Simulation summary

Task: estimate the r2SCAN+rVV10 result for the reaction O-H* + Hf(NMe2)4 → O-Hf(NMe2)3* + HNMe2 (Hf(NMe2)4 = tetrakis(dimethylamido)hafnium) at a full inhibitor layer of trimethoxy(propyl)silane (bound by Si(nPr)(OMe)3 + H* → SiC5H13O2* + CH4O; 2.8 per nm²), less one molecule per cell, on amorphous SiO2 with 4.1 OH per nm² (1.45 nm² cell) (remark: one patch of a glass that a learned potential made; the slab has a lower form).
Answer: net Bader charge of the reacting O atom at the TS -1.54 e, net Bader charge of the reacting H atom at the TS 0.56 e, net Bader charge of the reacting Hf atom at the TS 2.39 e and net Bader charge of the reacting N atom at the TS -1.26 e